First-principles data

We ran optB88-vdW//rev-vdW-DF2 on decomposition of adsorbed Al(CH$_{3}$)F$_{2}$ to adsorbed AlF$_{2}$ and adsorbed CH$_{3}$ on the Mo(321) surface (remark: the same calculation in rev-vdW-DF2 missed its lab check) and found that its barrier height from the adsorbed reactant to the transition state is 0.14 eV and its TS energy vs. gas-phase reactant is -2.27 eV.

When NiYGe (No. 62) (at the r2SCAN equilibrium geometry, lattice constants ordered b < a < c) is calculated with PBEsol, the ρ₀λ product along a (constant mean free path approximation) is 19.0 ×10⁻¹⁶ Ω m², the b-axis ρ₀λ figure of merit in the constant-mean-free-path approximation is 11.2 ×10⁻¹⁶ Ω m², the resistivity–mean free path product for transport along c, constant-λ approximation is 21.9 ×10⁻¹⁶ Ω m² and the ρ$_{0λ}$ from the directionally averaged conductivity in the constant-mean-free-path approximation is 16.0 ×10⁻¹⁶ Ω m².

When an O atom (bonded to 2 In and 1 Ga; 2.98 Å from the defect) at interstitial H (charge +1; as a hydroxyl; nearest metals In at 2.6 Å, In at 2.7 Å, Ga at 3.0 Å, Ga at 3.1 Å and Zn at 3.1 Å) in amorphous InGaZnO4 of low density (5.24 g/cm³) is calculated with HSE06 on r2SCAN geometries (remark: such values missed their lab check; a learned potential made the glass), the ¹⁷O C_Q is 5.11 MHz.

When AlMeCl2 adsorbed on amorphous SiO2 with 4.1 OH per nm² (molecularly adsorbed at 0.69 per nm²) is calculated with rev-vdW-DF2//r2SCAN+rVV10 (remark: the same calculation in r2SCAN+rVV10 missed its lab check; one small patch, and a learned potential made the glass; counts from the monomer, though the vapour can be largely dimers; the surface is metastable, as it has a lower form), the E$_{ads}$ (negative for stable adsorption) is -1.55 eV.

When CH3CH2SH on clean Ru(0001) (molecularly adsorbed at 0.99 per nm²) is calculated with r2SCAN+rVV10 (remark: this method missed its lab check; at best metastable, as a reacted form is lower in r2SCAN+rVV10), the E$_{ads}$ (negative for stable adsorption) is -1.94 eV.

We ran LDA on wurtzite Al$_{0.75}$Sc$_{0.25}$N with Be on 6.25% of the cation sites and compensating vacancies on 2.08% of the N sites (zero external stress, random alloy modelled by one Al$_{33}$Sc$_{12}$Be$_{3}$N$_{47}$ SQS, no domain walls) (remark: not checked against measurements) and found that its e33 piezoelectric coefficient is 2.30 C/m2, its e31 piezoelectric coefficient is -0.69 C/m2, its e15 piezoelectric coefficient is -0.29 C/m2 and its effective piezoelectric stress coefficient e$_{31}$,f of a clamped film is -1.98 C/m2.

When the reaction H* + H* → H2(g) (recombinative desorption) at two neighbouring rebonded atoms at a step's foot (Ge-H and Ge-H) on rebonded SB-stepped Si(001)-2×1 surface (otherwise bare) (4.73 nm² surface cell) is calculated with rev-vdW-DF2//r2SCAN+rVV10 (remark: r2SCAN+rVV10 missed its lab check on barriers; a structure isn't fully relaxed; the steps were kept buckled, though a level form with spins is lower in some methods), the barrier height is 1.30 eV and the reverse activation barrier measured from the adsorbed final state is 0.29 eV.

When an O atom (bonded to 2 Si at 1.62 Å with an angle of 152°; 3.3 Å from the defect's centre; 1.0 Å into the amorphous SiO2 from the Si/SiO2 interface at the channel's upper face) at a Si dangling bond (backed by three Si) (charge +1; 1.0 Å into the Si from the Si/SiO2 interface at the channel's upper face) in a stack of Al-doped HfO$_{2}$/SiO$_{2}$/Si(001) is calculated with PBEsol ΔSCF on HSE06 geometries (remark: atoms' shifts narrowly missed their lab check; one small model of the interface), the O 1s XPS chemical shift from the mean line inside the amorphous SiO$_{2}$ on the top face of the channel in the defect-free stack is -0.68 eV, the initial-state part of the O 1s shift (relative to the mean line inside the amorphous SiO2 on the channel's upper face without the defect) is 0.36 eV and the final-state (screening) part of the O 1s shift (relative to the mean line inside the amorphous SiO2 on the channel's upper face without the defect) is -1.04 eV.

We ran transition-state theory on ωB97M-V//r2SCAN+rVV10 on the reaction O-H* + O-Hf(NEtMe)3* → (O)2Hf(NEtMe)2* + HNEtMe (later ligand exchange; following O-H* + Hf(NEtMe)4 → O-Hf(NEtMe)3* + HNEtMe; the grafted Hf is bonded to two O of the surface) on hydroxylated monoclinic HfO$_{2}$($\bar{1}$11) surface with terminal and bridging OH densities of 2.3 and 2.3 nm⁻², respectively (1.31 nm² surface cell) (remark: r2SCAN+rVV10 missed its lab check on barriers; a higher saddle may lie on the way; the products lie above the transition state) and found that its log10 k (k in s⁻¹) at 100 °C is -2.4, its log10 k (k in s⁻¹) at 200 °C is 1.0, its log10 k (k in s⁻¹) at 300 °C is 3.2 and its log10 k (k in s⁻¹) at 400 °C is 4.7.

We ran PBEsol on NaAuSn (Pnma) (r2SCAN structure, axes b < a < c) and found that its ρ₀λ product along a (constant mean free path approximation) is 35.9 ×10⁻¹⁶ Ω m², its b-axis ρ₀λ figure of merit in the constant-mean-free-path approximation is 19.3 ×10⁻¹⁶ Ω m², its resistivity–mean free path product for transport along c, constant-λ approximation is 23.3 ×10⁻¹⁶ Ω m² and its ρ$_{0λ}$ from the directionally averaged conductivity in the constant-mean-free-path approximation is 24.5 ×10⁻¹⁶ Ω m².

When the gas-phase EI fragmentation pathway SiCl$_{3}$I + e⁻ → SiCl$_{3}$ + I⁺ + 2e⁻ is calculated with r2SCAN-D4//ωB97X-D3(BJ) (remark: not checked against measurements), the thermochemical threshold at 0 K is 13.34 eV.

When NH adsorbed on hydroxylated m-ZrO$_{2}$($\bar{1}$11), 4.5 bridging OH nm⁻² (molecularly adsorbed at 0.75 per nm²) is calculated with r2SCAN+rVV10 (remark: not checked against measurements), the E$_{ads}$ (negative for stable adsorption) is -2.11 eV.